Computed values

Ca2ErCu3 (space group Amm2) was studied in PBEsol, where its formation energy equals -0.09 eV per atom.

Ti2Mo5S13 (space group R3) was studied in LDA, where its formation energy equals -1.12 eV per atom.

GaZrSe (space group I4/mmm) was studied in r2SCAN+rVV10, where its formation energy equals -1.10 eV per atom.

K₂NaScBr₆ (space group P2₁/c) was studied in r2SCAN, where its formation energy equals -1.97 eV per atom.